DFT results

| compound | symmetry | method | result |
|---|---|---|---|
| Yb4H4Br3Cl | I4mm, no. 107 | hybrid DFT (HSE06) | ρ 6.409 g/cc; mean nearest-neighbor separation 2.545 Å; a-axis lattice constant 5.399 Å; lattice parameter c 17.27 Å; average distance between Cl and its 13 nearest neighbours 3.325 Å; average distance between Br and its 13 nearest neighbours 3.435 Å |
| CdH2F4 | Fddd, no. 70 | hybrid DFT (HSE06) | ρ 4.284 g/cc; mean nearest-neighbor separation 1.307 Å; a-axis lattice constant 5.553 Å; lattice parameter b 10.02 Å; lattice parameter c 10.61 Å; average distance between Cd and its 8 nearest neighbours 2.350 Å |
| Co3CrTe4Br4 | P1, no. 1 | rVV10 | ρ 5.983 g/cc; mean nearest-neighbor separation 2.555 Å; a-axis lattice constant 6.956 Å; lattice parameter b 7.244 Å; lattice parameter c 7.374 Å; average distance between Co and its 6 nearest neighbours 2.567 Å |
| TiZrLu2O7 | Imma, no. 74 | DFT (r2SCAN) | ρ 7.473 g/cc; mean nearest-neighbor separation 2.046 Å; a-axis lattice constant 7.224 Å; lattice parameter b 7.232 Å; lattice parameter c 10.22 Å; average distance between Ti and its 6 nearest neighbours 1.955 Å |
| ordered Ba1.5Sr2.5CaZn | Imm2, no. 44 | DFT (r2SCAN) | ρ 3.136 g/cc; mean nearest-neighbor separation 3.776 Å; a-axis lattice constant 5.809 Å; lattice parameter b 5.815 Å; lattice parameter c 33.27 Å; average distance between Ba and its 5 nearest neighbours 3.738 Å |
| Ni16RhIr3W4 | P-43m, no. 215 | DFT (r2SCAN) | ρ 13.99 g/cc; mean nearest-neighbor separation 2.441 Å; a-axis lattice constant 6.538 Å; average distance between Rh and its 16 nearest neighbours 2.742 Å; average distance between Ir and its 16 nearest neighbours 2.740 Å |
| In6Ga2As4SbP3 | Fmm2 | DFT (r2SCAN) | ρ 5.222 g/cc; mean nearest-neighbor separation 2.548 Å; a-axis lattice constant 8.438 Å; lattice parameter b 8.446 Å; lattice parameter c 23.96 Å; average distance between Sb and its 4 nearest neighbours 2.702 Å |
| ordered Cs2PdTe0.5Se1.5 | Pm, no. 6 | hybrid DFT (HSE06) | ρ 5.324 g/cc; mean nearest-neighbor separation 2.976 Å; a-axis lattice constant 7.855 Å; lattice parameter b 3.894 Å; lattice parameter c 11.31 Å; cell angle beta (conventional cell) 90.43 degrees |
| ordered CdS0.2Te0.3Se0.5 | Pm, no. 6 | DFT (r2SCAN) | ρ 5.444 g/cc; mean nearest-neighbor separation 2.652 Å; a-axis lattice constant 7.594 Å; lattice parameter b 4.401 Å; lattice parameter c 18.11 Å; cell angle beta (conventional cell) 97.86 degrees |
| Ag6SnSb | Pmm2 | DFT (r2SCAN) | ρ 9.625 g/cc; mean nearest-neighbor separation 2.952 Å; average distance between Sn and its 12 nearest neighbours 3.001 Å; average distance between Sb and its 12 nearest neighbours 3.021 Å |
| Be2CdSeS2 | Cc, no. 9 | hybrid DFT (HSE06) | ρ 4.148 g/cc; mean nearest-neighbor separation 2.205 Å; a-axis lattice constant 6.468 Å; lattice parameter b 11.28 Å; lattice parameter c 6.307 Å; cell angle beta (conventional cell) 107.9 degrees |
| AlGaSe3 | Cmc21, no. 36 | r²SCAN+D3(BJ) | ρ 4.768 g/cc; mean nearest-neighbor separation 2.405 Å; a-axis lattice constant 3.788 Å; lattice parameter b 19.71 Å; lattice parameter c 6.224 Å; average distance between Ga and its 6 nearest neighbours 2.619 Å |
| ordered CoSeBr0.5Cl0.5 | P-1, no. 2 | r²SCAN+rVV10 | ρ 5.470 g/cc; mean nearest-neighbor separation 2.349 Å; a-axis lattice constant 6.645 Å; lattice parameter b 6.768 Å; lattice parameter c 6.846 Å; average distance between Br and its 3 nearest neighbours 2.477 Å |
| ordered Ta0.75Nb0.25Sn2 | P422, no. 89 | DFT (r2SCAN) | ρ 9.822 g/cc; mean nearest-neighbor separation 2.896 Å; a-axis lattice constant 6.945 Å; lattice parameter c 5.558 Å; average distance between Ta and its 10 nearest neighbours 2.921 Å; average distance between Nb and its 10 nearest neighbours 2.924 Å |
| Sn3CuAg2 | R-3c | DFT (r2SCAN) | ρ 8.122 g/cc; mean nearest-neighbor separation 2.727 Å; a-axis lattice constant 7.470 Å; lattice parameter c 16.13 Å; average distance between Cu and its 8 nearest neighbours 2.767 Å; average distance between Ag and its 8 nearest neighbours 2.808 Å |
| ordered Bi2Mo0.5W0.5O6 | Cm, no. 8 | DFT (r2SCAN) | ρ 8.724 g/cc; mean nearest-neighbor separation 2.046 Å; a-axis lattice constant 16.16 Å; lattice parameter b 3.817 Å; lattice parameter c 8.255 Å; cell angle beta (conventional cell) 102.2 degrees |